Simulation summary

Q: What does HSE06 give for a neutral Zn antisite on the Cu site (ZnCu) (5-fold site) in La₃Cu₄Zn₇ (space group C2/m, monoclinic) (28-atom supercell, referenced to the pure elements) (remark: doubtful: it includes the strain energy of another functional's geometry)?
A: The formation enthalpy is -0.18 eV.

Task: estimate the PET-OMat-S (machine-learned potential) result for a neutral Sr vacancy in SrYPt2Ga2 (space group C2/m) (24-atom cell, from the pure elements).
Answer: formation enthalpy 3.04 eV

Task: estimate the r²SCAN result for a neutral Mg vacancy (site 1 of 2) in Mg3HfTi2N6 (space group C2/m) (48-atom cell, from the pure elements).
Answer: formation enthalpy 5.65 eV

Q: What does LDA give for a neutral Al monovacancy (VAl) in Ga₃AlP₂Sb₂ (space group Cmm2, orthorhombic) (32-atom supercell, referenced to the pure elements)?
A: The formation enthalpy is 2.57 eV.

Task: estimate the r2SCAN+rVV10 result for a neutral Si vacancy (site 3 of 3) in Co2Ni2Si3Ge5 (space group Cm) (36-atom cell, from the pure elements) (remark: doubtful: it includes the strain energy of another functional's geometry).
Answer: formation enthalpy 1.51 eV

Task: estimate the GGA-PBEsol result for a neutral Ta monovacancy (v(Ta)) (site 1 of 2) in HfTa₂VC₃ (space group R3m, rhombohedral) (28-atom supercell, referenced to the pure elements).
Answer: formation enthalpy 4.65 eV

Q: What does PET-OMAD-S (machine-learned potential) give for a neutral Bi antisite on the As site (BiAs) in HgBiAs (space group P3m1, trigonal) (27-atom supercell, referenced to the pure elements)?
A: The formation enthalpy is 0.08 eV.

Task: estimate the LDA result for a neutral Ge monovacancy (VGe) (site 2 of 3) in ordered Sn₀.₁₂₅Ge₀.₈₇₅ (space group R3, rhombohedral) (32-atom host supercell, Ge-rich regime) (remark: doubtful: it includes the strain energy of another functional's geometry).
Answer: formation enthalpy 1.15 eV

Q: What does TM give for a neutral B antisite on the Se site (BSe) in a sheet of BSe (36-atom host supercell, B-rich regime) (remark: doubtful: it includes the strain energy of another functional's geometry)?
A: The formation enthalpy is 2.75 eV.

Task: estimate the PET-MAD-S 1.6 (machine-learned potential) result for a neutral Mo monovacancy (VMo) (next to 9 Mo and 5 Ta) in TaMo (space group P4mm, tetragonal) (24-atom host supercell, Ta-rich regime).
Answer: formation enthalpy 3.17 eV

Q: What does HSE06 give for a neutral N monovacancy (VN) (site 3 of 3) in ordered Hf₀.₅Zr₁.₅N (space group Cmmm, orthorhombic) (24-atom supercell, referenced to the pure elements) (remark: doubtful: it includes the strain energy of another functional's geometry)?
A: The formation enthalpy is 4.09 eV.

Q: What does LDA give for a neutral Zn monovacancy (VZn) (site 4 of 5) in Zn₈S₄Se₃Te (space group Pmm2, orthorhombic) (32-atom supercell, referenced to the pure elements) (remark: doubtful: it includes the strain energy of another functional's geometry)?
A: The formation enthalpy is 3.60 eV.